DFT results

compound	space group	case	functional	remark	result	lab value
Al$_2$AsP	R3m	+1% biaxial strain in the (11-20) plane	GFN1-xTB (tight binding)	-	elastic strain energy 1.768 meV atom⁻¹; average in-plane stress (σ$_{xx}$ + σ$_{yy}$)/2 (tensile > 0) 1.307 GPa	-
WGePbO6	P2	at 1 GPa	HSE06@PBE	-	calculated E$_g$^dir 4.899 eV	-
SbB$_3$O$_6$	C2	-	SevenNet-l3i5 (machine-learned potential)	-	formation energy per atom -2.15 eV/atom	-
AlBNSb	P$\bar{6}$m2	-	PBE+D3(BJ)	doubtful	c$_{44}$ 15.89 GPa; VRH Poisson's ratio 0.259	-
HfMoC	P3m1	-	r2SCAN	doubtful: it includes the strain energy of another functional's geometry	formation energy per atom -0.53 eV/atom	-
V$_3$Pd$_6$Ni$_6$Al	P$\bar{6}$m2	-	PBE	-	unit cell dimension a 5.334 angstrom; c-axis length 8.500 angstrom	-
Cs2AgSbBr6 double perovskite	Fm-3m	-	PBEsol	-	mean atomic volume 34.1 Å³ per atom	-
PHF$_2$	P2$_1$2$_1$2$_1$	+1% biaxial strain in the (001) plane	r2SCAN+D3(BJ)	-	elastic strain energy -0.302 meV atom⁻¹; average in-plane stress (σ$_{xx}$ + σ$_{yy}$)/2 (tensile > 0) 0.306 GPa	-
MoCSi	I4mm	+0.8% biaxial strain in the (001) plane	PBEsol	-	lowest zone-centre optic mode frequency (negative when imaginary) 139.4 cm^-1	-
BaIrAgIn$_2$	I4mm	+1% uniaxial strain along [110]	r2SCAN	-	unit cell dimension a 4.630 angstrom; c-axis length 11.88 angstrom; density 8.702 g/cm3; nearest-neighbor distance averaged over all atoms 2.864 angstrom; smallest first-neighbour distance of barium 3.490 angstrom; maximum first-shell Ba–neighbour separation r$_{max}$ 3.857 angstrom	-
ferroelectric LiTaO$_3$	R3c	-1.2% biaxial strain in the (0001) plane	PBE	-	lowest zone-centre optic mode frequency (negative when imaginary) 139.8 cm^-1; ⟨ε$_∞$⟩ 5.079; orientationally averaged refractive index in the long-wavelength limit 2.254; optical anisotropy Δn (n$_e$ − n$_o$) 0.039	unstrained LiTaO3 (R3c): electronic permittivity = 4.53 (single crystal, along c, 300 K, infrared reflectivity fit), size of the birefringence = 0.006 (single crystal, at 589 nm); unstrained LiTaO3 (trigonal, R3c): refractive index = 2.176 (at 633 nm)
NbW$_2$MoSi$_8$	Cmmm	+3% biaxial strain in the (100) plane	r2SCAN	-	average in-plane stress (σ$_{xx}$ + σ$_{yy}$)/2 (tensile > 0) 14.36 GPa	-
MnFe$_2$	Cmmm	+1.5% biaxial strain in the (001) plane, other dimensions held	revPBE	-	magnetic moment 1.81 μB per atom	-
L12 Ni3Mn	Pm-3m	-	SCAN	-	density of states within about 0.2 eV of the Fermi energy 0.452 states/eV per atom; spin polarization near the Fermi level -22.72 %; largest atomic spin magnetic moment 3.600 μB	ordered moment = 3.18 μB (powder, for Mn, ordered, W = 0.905, neutron diffraction)
Pb3CdS4	Pmmm	+2% biaxial strain in the (001) plane	PBE	-	elastic strain energy 5.847 meV atom⁻¹; average in-plane stress (σ$_{xx}$ + σ$_{yy}$)/2 (tensile > 0) 1.894 GPa	-
TiV$_3$O$_8$	P2/m	-	CHGNet 0.3.0 (machine-learned potential)	without LO-TO splitting	highest-frequency Γ mode without LO–TO splitting 684 cm^-1	-